Q: What does ωB97X-D3(BJ) give for gaseous Mo(C2H4)(CO)⁻ (doublet, anion of: carbonyl(ethylene)molybdenum) (remark: a ground state's spin is unsure)?
A: The shortest Mo–C bond length (central atom to ligand) is 1.822 Å, the longest center-to-ligand Mo–C distance is 2.106 Å and the C-Mo-C2H4 angle is 94 degrees.

Task: estimate the RPBE//rev-vdW-DF2 result for adsorbed H₂ on Mo(110) with preadsorbed Cl at 8.9 atoms/nm² (cell cross-section 1.12 nm^2) (remark: the same calculation in rev-vdW-DF2 missed its lab check on clean surfaces).
Answer: Ead (negative = bound) 0.05 eV

Task: estimate the HSE06 on r2SCAN geometries result for an O atom (bonded to 3 In; 3.31 Å from the defect) at an O vacancy holding two H (charge +2; as one H on metal and a hydroxyl; the missing O was bonded to 3 In; nearest metals In at 1.8 Å, In at 2.3 Å, In at 2.3 Å, In at 3.2 Å and In at 3.6 Å) in amorphous indium gallium zinc oxide with an atomic ratio of In:Ga:Zn = 10:1:1 (remark: such values missed their lab check; a learned potential made the glass).
Answer: C_Q (e²qQ/h) of ¹⁷O 4.95 MHz

Q: What does r2SCAN+rVV10 give for octafluorocyclobutane adsorbed on Si(110), with one H on each top Si atom (coverage 0.80 × 10¹⁴ cm⁻², molecular state)?
A: The surface deformation energy is 0.00 eV, the energy cost of distorting the adsorbate from its free geometry to its adsorbed geometry is 0.01 eV, the interaction energy of adsorbate and substrate frozen in their adsorbed geometries is -0.29 eV and the nonlocal dispersion contribution to the adsorption energy is -0.23 eV.

Task: estimate the rev-vdW-DF2//r2SCAN+rVV10 result for the reaction [C6H6N]* + MoCl5 → Cl* + [C6H6N]MoCl4 at a full inhibitor layer of aniline (bound by aniline + OH* → C6H6N* + H2O; 4.2 per nm²), less one molecule per cell, on amorphous HfO₂ with 6.7×10¹⁴ OH/cm² (simulation cell cross-section 1.19 nm²) (remark: not checked against measurements; one patch of a glass that a learned potential made).
Answer: energy of the transition state with respect to the separated reactants -0.42 eV, energy barrier with respect to the adsorbed state 0.74 eV and overall reaction energy, separated reactants to separated products -0.79 eV

Q: What does RPBE give for the point defect B_{C} in cubic TiC (remark: not checked against measurements)?
A: The elastic dipole P, with Pij = P δij (positive for expansion of the host) is 3.6 eV.

Q: What does optB88-vdW//r2SCAN+rVV10 give for the reaction O-H* + RuO4 → O-RuO3(OH)* at a full inhibitor layer of 2,2,6,6-tetramethyl-3,5-heptanedione (enol) (bound by Hthd + OH* → C11H19O2* + H2O; 1.4 per nm²) on amorphous SiO₂ with 4.1×10¹⁴ OH/cm² (simulation cell cross-section 1.45 nm²) (remark: not checked against measurements; one patch of a glass that a learned potential made; the reference layer relaxed to a lower form; the slab has a lower form)?
A: The energy of the transition state with respect to the separated reactants is 0.88 eV, the energy barrier with respect to the adsorbed state is 1.42 eV, the transition-state energy difference between the inhibited and uninhibited surfaces (inhibited − uninhibited, each at its best site) is 0.35 eV and the ΔE_rxn (separated reactants → adsorbed products) is 0.49 eV.

Task: estimate the RPBE on rescaled r2SCAN geometries result for a free-standing 0.99 nm diameter [10-10] nanowire of TaN (P-6m2) (36 atoms per repeat, as Ta18N18, 300 K, current along the wire) (remark: not checked against measurements; another spin state competes).
Answer: G_ball 2.10 G₀, G_ballistic/A 0.209 ×10¹⁵ S/m², ballistic conductance per unit area normalised by its bulk value 5.06, σ/σ_bulk (same constant τ) 2.17 and majority-spin ballistic conductance fraction G_maj/(G_maj + G_min) 37 %

Q: What does ωB97M-V/SMD//B3LYP-D4 give for the second intermediate species in Si–N bond rupture through attack of HF₂⁻ on Si(OH)₃-N(SiH₃)₂ (a molecular model of silicon nitride) in aqueous medium (3 further explicit waters, etchant at 1 mol/L, associative path; at this point: adduct)?
A: The Si-N WBO (bond to leaving group) is 0.37, the intrinsic atomic orbital (IAO) charge on the Si center is 1.89 e, the leaving-nitrogen IAO charge is -1.11 e and the Si-F Wiberg bond order (new bond) is 0.52.

Q: What does ωB97X-D3(BJ) give for gaseous InCl2(NEt2)⁻ (doublet, anion of: dichloro(diethylamido)indium)?
A: The In–Cl interatomic distance (central atom to ligand) is 2.457 Å, the r(In-N) is 2.115 Å, the Cl–In–Cl angle is 106 °, the Cl-In-N bond angle (min.) is 103 ° and the maximum Cl-In-N angle is 108 °.

Q: What does r2SCAN give for Ca_{Ga}–Hᵢ in hexagonal GaN (charge 0, Cs symmetry, local vibrational mode: the 2nd highest of 4, a bend or wag of H across its bond to N)?
A: The Δω_harm (H→D at the defect) is -296.2 cm^-1 and the ν(H)/ν(D) (harmonic, H → D at the defect) is 1.379.

Task: estimate the transition-state theory on optB88-vdW//r2SCAN+rVV10 result for MoCl5 adsorbed on a full inhibitor layer of thiophene (bound by thiophene → C4H4S*; 2.7 per nm²), less one molecule per cell, on clean (110) surface of tungsten (simulation cell cross-section 1.48 nm²) (remark: not checked against measurements; with estimated vibrations).
Answer: Arrhenius desorption activation energy of the intact molecule at 400 °C 3.95 eV, 250 °C rate constant for desorption as the intact molecule, as log10(k/s⁻¹) -19.4, 400 °C rate constant for desorption as the intact molecule, as log10(k/s⁻¹) -10.9 and 550 °C rate constant for desorption as the intact molecule, as log10(k/s⁻¹) -5.5

Task: estimate the DD-PBE0 result for a peroxide center from intrinsic hole trapping (q = +2) in amorphous indium-gallium-zinc oxide with a metal atom ratio of 4:2:3 (in a few-Å radius around an O site at the VB edge, original nearest neighbors Zn 1.93 Å, Zn 2.02 Å, In 2.06 Å) (remark: a learned potential made the glass; not checked against measurements, and a related check on crystals missed; one site in one model).
Answer: charge-state transition level (2+/0) under the CBM 1.81 eV and charge-state transition level (2+/0) referenced to the VBM 1.29 eV

Q: What does harmonic transition-state theory on optB88-vdW//rev-vdW-DF2 give for CH₃CH(CH₂)CH₃ transfer from Al(CH₃CH(CH₂)CH₃)3Cl* to Rh(CO)₂* forming Al(CH₃CH(CH₂)CH₃)2Cl* and Rh(CH₃CH(CH₂)CH₃)(CO)₂* on Al/Rh-terminated RhAl(110) (remark: the same calculation in rev-vdW-DF2 missed its lab check on barriers)?
A: The log10 of the site-normalized forward rate constant in s⁻¹ at unit coverages, 200 °C is 5.3, the log10 of the site-normalized forward rate constant in s⁻¹ at unit coverages, 300 °C is 6.5 and the log10 of the site-normalized forward rate constant in s⁻¹ at unit coverages, 400 °C is 7.4.

Q: What does rev-vdW-DF2 give for a layer of surface-bound NH₂ on (010)-oriented NiSi with nickel–silicon termination (unit cell with b < a < c) (cell cross-section 1.16 nm^2) (remark: not checked against measurements; at best metastable in rev-vdW-DF2; lies above a mixture of thinner and denser layers in rev-vdW-DF2)?
A: The adlayer formation energy per adsorbate at 8.7/nm², with gaseous NH₃ and H₂ as reference states is -0.61 eV.

Q: What does ωB97X-D3(BJ) give for IrF₆ + HN(CH₃)₂ → Ir(N(CH₃)₂)F₅ + HF (protonolysis, gas phase) (remark: spin-contaminated)?
A: The length of the newly formed Ir–N bond in the first product is 1.94 Å, the Ir–N Mayer bond order in the first product (new bond) is 0.92 and the Hirshfeld charge of Ir in the first product is 0.67 e.

Q: What does PBEsol + Boltzmann transport with a constant mean free path give for D024 Pt₃Zr (after r2SCAN structural relaxation) (remark: not checked against measurements)?
A: The three-axis average of the transverse orbital MR at a field-mean free path product of 100 T nm is 1.5 %, the three-axis average of the transverse orbital MR at a field-mean free path product of 1000 T nm is 66 %, the longitudinal orbital magnetoresistance Δρ/ρ at Bℓ = 100 T nm, averaged over three axes is 0.33 % and the longitudinal orbital magnetoresistance Δρ/ρ at Bℓ = 1000 T nm, averaged over three axes is 6.0 %.

Q: What does r2SCAN + Boltzmann transport with a constant mean free path give for Mg₁₇Ba₂ (R-3m) (after r2SCAN structural relaxation) (remark: this method missed its lab check; the bands' parts of the mean Hall coefficient nearly cancel, so unequal scattering could change even its sign)?
A: The 1/(e·abs(mean RH)) at 295 K is 1.38 ×10²² cm⁻³ and the μH(295 K) per nm of mean free path is 2.09 cm²/(V s).

Q: What does r2SCAN+rVV10 give for ZnEt2 adsorbed on diamond(100)-(2×1), with one H on each dimer atom (coverage 0.99 × 10¹⁴ cm⁻², molecular state)?
A: The closest-contact distance between adsorbate Zn and surface H atoms not bonded to each other is 2.87 Å.

Task: estimate the PBEsol result for Sc-doped m-HfO₂ (P21/c), 6.25 cat% Sc, with 1.56% compensating O vacancies (zero stress, one Hf₃₀Sc₂O₆₃ special quasirandom structure (SQS)) (remark: not checked against measurements).
Answer: calculated energy gap (counting any defect levels) 3.64 eV

Task: estimate the r2SCAN+rVV10 result for benzotriazole adsorbed on hydroxylated α-Al2O3(0001), with 15.3 bridging OH per nm² (coverage 0.73 × 10¹⁴ cm⁻², molecular state) (remark: not checked against measurements).
Answer: energy of adsorption, negative when adsorption is favorable -1.02 eV

Q: What does RPBE//r2SCAN+rVV10 give for the reaction H* + H* → H2(g) (recombinative desorption) at neighbouring atoms of two dimers in one row (Si-H and Si-H) on otherwise clean silicon (001) surface with 2×1 periodicity and a single germanium atom immediately below the reaction site (periodic surface cell, 2.36 nm²) (remark: r2SCAN+rVV10 missed its lab check on barriers; a bare dimer is flat rather than buckled in some state)?
A: The Ea is 2.04 eV and the ΔE‡_rev (adsorbed products) is 0.11 eV.

Task: estimate the rev-vdW-DF2//r2SCAN+rVV10 result for the ligand transfer F* + AlCl(CH3)2 → CH3* + AlFCl(CH3), which hands CH3 to a top La atom (originally bonded to 9 F) on (0001) surface of LaF₃ (1.33 nm^2 surface supercell) (remark: not checked against measurements).
Answer: adsorption energy of the reactant in the initial state, negative when bound -1.62 eV, overall reaction energy, separated reactants to separated products 1.03 eV, energy of the adsorbed product state with respect to the separated reactants 0.35 eV and desorption energy of the gaseous reaction product 0.68 eV

Task: estimate the RPBE//r2SCAN+rVV10 result for the reaction NiCl2* → Ni vacancy + NiCl2(g) at a top Ni atom (originally bonded to 5 F) on NiF2(110) (1.20 nm² cell) (remark: not checked against measurements; a state may be metastable).
Answer: desorption energy of the volatile etch product 1.28 eV

Task: estimate the r2SCAN with semicore states result for an O atom (bonded to 1 In, 1 Ga and 1 Zn at 1.86 to 2.09 Å) in a-InGaZnO₄ (pristine, quenched model 1) (remark: such values missed their lab check; a learned potential made the glass).
Answer: C_Q (e²qQ/h) of ¹⁷O 4.50 MHz

Q: What does transition-state theory on optB88-vdW//r2SCAN+rVV10 (no better than guessing on published processes) give for the initial uptake of TaCl5 after the inhibitor (dimethylamino)trimethylsilane (100 Pa; a full layer wherever it stays) on clean W(110) compared with amorphous SiO₂ with an OH density of 4.1 nm⁻² (p_precursor = 10 Pa) (remark: r2SCAN+rVV10 missed its lab check on sticking probabilities; first steps on ideal surfaces, not a film's selectivity; one patch of a glass that a learned potential made; the slab has a lower form; this approach missed its lab check on selectivity; uptake on W(110) is rough)?
A: The decadic logarithm of the uptake rate ratio r(W(110))/r(SiO₂) at 250 °C is 10.8.

Task: estimate the a mean-field microkinetic model on optB88-vdW//rev-vdW-DF2 (worse than guessing on published processes) result for thermal atomic layer deposition of CoSi₂ on the silicon-terminated (111) surface of CoSi₂ from Co(1,4-diisopropyl-1,4-diazabutadiene)2 followed by SiH₃Cl (doses: 10 Pa for 2 s then 100 Pa for 10 s, with 5 s purges, iPr-dad: 1,4-diisopropyl-1,4-diazabutadiene) (remark: this model missed its lab check; growth from the precursor alone may be false; the model has no sink for the precursor's carbon, so any that stays limits growth; no growth of CoSi2, with solid Si3N4 favoured; that may be false, as this functional puts deposition too far uphill).
Answer: net Co gain per ALD cycle at a substrate temperature of 200 °C 0.00 atoms/nm², net Si gain per ALD cycle at a substrate temperature of 200 °C 0.00 atoms/nm², net Co gain per ALD cycle at a substrate temperature of 300 °C 0.00 atoms/nm² and net Si gain per ALD cycle at a substrate temperature of 300 °C 0.00 atoms/nm²

Task: estimate the r2SCAN+rVV10 result for an isolated Bi atom on unsupported graphene with a divacancy whose rim has 4 C sites occupied by O (as adsorbed).
Answer: Bi Bader charge 0.04 e, local magnetic moment on the Bi atom from Hirshfeld partitioning 2.85 Bohr magnetons, net magnetic moment (spin) 3 Bohr magnetons and shortest Bi-O distance 3.76 Å

Task: estimate the RPBE//rev-vdW-DF2 result for chlorine transfer from adsorbed SiCl₃N(C(CH₃)(NCH₃))(CH₃) to the Si-terminated (111) face of NiSi₂ (forming SiCl₂N(C(CH₃)(NCH₃))(CH₃)* + Cl*) (remark: a lower, chelated state may have been missed; the saddle is mainly another motion than the bond's breaking; the reactant is unbound in this method, so this means little).
Answer: forward activation barrier from the adsorbed reactant 0.46 eV

Q: What does RPBE//r2SCAN+rVV10 give for the ligand transfer O* + SOCl2 → O-SOCl* + Cl*, which hands Cl to a top Zr atom (originally bonded to 6 O) on m-ZrO₂(-111), clean surface (1.33 nm^2 surface supercell) (remark: not checked against measurements; the ligand ends on another atom)?
A: The energy change from the separated reactants to the product is -1.22 eV.

Task: estimate the transition-state theory on HSE06-D3(BJ)//r2SCAN+rVV10 result for the reaction O-H* + HfCp(NMe2)3 → O-Hf(C5H5)(NMe2)2* + HNMe2 (HfCp(NMe2)3 = (cyclopentadienyl)tris(dimethylamido)hafnium) on native oxide of tungsten, modeled as amorphous WO₃ with 4.1 OH per nm² (1.46 nm² slab cell, gas phase at 10 Pa) (remark: r2SCAN+rVV10 missed its lab check on sticking probabilities; an upper limit; no saddle was found; one patch of a glass that a learned potential made).
Answer: base-10 logarithm of the reactive sticking coefficient, 250 °C 0.0

Task: estimate the r2SCAN+rVV10 result for a top Zr atom (originally bonded to 6 F) carrying 2 CO on (-111) surface of β-ZrF₄ (1.80 nm^2 surface supercell) (remark: a state may be metastable).
Answer: atomic charge of Zr from Bader analysis 2.86 e, Σq_Bader over the ligands 0.11 e, outward movement of the Zr atom 0.16 Å, shortest Zr–surface bond length 2.03 Å and number of unbroken bonds between the Zr atom and the surface 5